DFT results

- reaction MoCp(CO)2(NO)(g) + 4 HCOOH(g) → Mo(s) + 11 CO(g) + 13/2 H2(g) + 1/2 N2(g): ωB97M-V with measured sublimation enthalpies (remark: this method missed its lab check) reaction enthalpy at 298 K 5.03 eV
- Ru(CH3C(CH2)C(CH2)CH2) adsorbed on Ru/Si-terminated CsCl-type RuSi(110): RPBE//rev-vdW-DF2 (remark: the same calculation in rev-vdW-DF2 missed its lab check) reaction energy of formation from solid ruthenium, gaseous CH4 and gaseous H2 7.58 eV
- clean (111) surface of copper, reaction [C4H9O3P]H* + RuO4 → [C4H9O3P]RuO3(OH)* at a full inhibitor layer of butylphosphonic acid (bound by BuPO3H2 → PC4H10O3* + ½ H2; 5.4 per nm²), less one molecule per cell,, lateral cell area: 1.48 nm²: r2SCAN+rVV10 (remark: its electronic state is in doubt; the reference layer relaxed to a lower form) Bader charge on the reacting H atom in the transition state 0.56 e, Bader charge on the reacting Ru atom in the transition state 1.91 e
- gas-phase dissociative ionization e⁻ + SiH3(dmae) → SiH2(dmae) + H⁺ + 2 e⁻, dmae: 2-dimethylaminoethoxo: CCSD(T)//ωB97X-D3(BJ) (remark: not checked against measurements) minimum energy thermochemically required for the reaction at 0 K 17.46 eV
- a-InGaZnO4 with 6.9 OH/nm², reaction O-AlEt2* + H2O → O-AlEt(OH)* + C2H6 (co-reactant's ligand exchange; following O-H* + AlEt3 → O-AlEt2* + C2H6; the grafted Al is bonded to one O and one OH of the surface), 1.16 nm² slab cell: r2SCAN+rVV10 (remark: one patch of a glass that a learned potential made; the reference surface relaxed to a lower form) formed Al-O bond length in the final state (FS) 1.74 angstrom, formed H-O bond length in the final state (FS) 0.98 angstrom
- oxygen vacancy near the a-Al2O3/a-In3GaZn2O8 interface, layer: amorphous In3GaZn2O8, distance from interface 2: 1.4 Å, bonded atoms: 1 Ga + 2 In + 1 Zn, Fermi level: VBM of a-In3GaZn2O8, reference: O2 molecules: HISS (remark: one site in one model; not converged with the cell's size; a lower structure may be missing; not checked against measurements) E^f (q = +2) -1.60 eV
- N_2O≡Si dangling bond near the Si(001)/Si4O5N2 interface, 1.9 Å into the amorphous Si4O5N2 from interface 1, total charge 0, reaction: Si-H → bare Si + H on a nearby anion: HISS (remark: one path at one site in one model; not checked against measurements) barrier for the forward reaction 3.71 eV, energy of the transition state relative to the final state 0.76 eV, energy difference between final and initial states, E_f − Ei 2.96 eV
- gaseous Mo(EtCp)(CO)2⁻, singlet, anion of: dicarbonyl(ethylcyclopentadienyl)molybdenum: ωB97X-D3(BJ) length of the shortest bond between central Mo and ligand C 1.906 angstrom, maximum centre-to-ligand Mo–C distance 2.464 angstrom, carbon–molybdenum–carbon angle 88 deg, smallest C-Mo-EtCp angle 122 degrees, largest C-Mo-EtCp angle 123 degrees
- the gas-phase dissociative ionization e⁻ + OsF2 → OsF + F⁺ + 2 e⁻: CCSD(T)//ωB97X-D3(BJ) (remark: not checked against measurements; includes a large, rough spin-orbit shift) minimum energy thermochemically required for the reaction at 0 K 22.50 eV
- NbCl5/m-HfO2(-111) adsorption system, fluorinated surface with 18.3 fluorine atoms/nm², adsorbed without dissociation, 0.76/nm²: r2SCAN+rVV10 (remark: partly dissociated, with a bond stretched by over 18%; the surface is metastable, as it has a lower form; a bond of the surface opens) net Bader charge of the adsorbate 0.17 e, E_vac(after adsorption) − E_vac(before adsorption) -1.09 eV
- wurtzite gallium nitride in P63mc, Cr_{Ga} center, M_tot = 2 μ_B at q = +1, M_tot = 3 μ_B at q = 0: r2SCAN configuration coordinate displacement ΔQ for the +1/0 transition 1.29 amu^½ Å, ΔR_max between charge states +1 and 0 0.15 angstrom
- amorphous In-Ga-Zn oxide (In:Ga:Zn = 2:3:1), Ga atom (neighbours O at 1.83, 1.85 and 1.93 Å; nearest metal Ga at 2.89 Å; 1.81 Å from the defect) with the most spin in its sphere at an O vacancy holding one H (charge 0; as H on metal; the missing O was bonded to 1 In and 2 Ga; nearest metals Ga at 1.8 Å, Ga at 1.9 Å, In at 2.2 Å, Ga at 3.5 Å and Ga at 3.8 Å): r2SCAN (remark: not checked against measurements; a learned potential made the glass; this method's Ga and In couplings were 30 to 70% too small in two measured radicals; the isotropic part lacks core polarization; this form is never the stable one in HSE06) A_iso(⁶⁹Ga) 1492 MHz, smallest-magnitude principal component of the ⁶⁹Ga HFC tensor 1431 MHz, principal ⁶⁹Ga hyperfine coupling constant of intermediate magnitude 1434 MHz, principal value of A(⁶⁹Ga) with the largest magnitude 1612 MHz